{"compound": "SnSi2CGe2", "space_group": "Imm2", "system": "(100) surface, 3.6 Å film", "method": "DFT (PBEsol)", "computed smallest direct gap [eV]": 0.841}
{"compound": "Bi4O4TeSe", "space_group": "Cmmm", "method": "DFT (PBEsol)", "formation energy [eV per atom]": -0.98}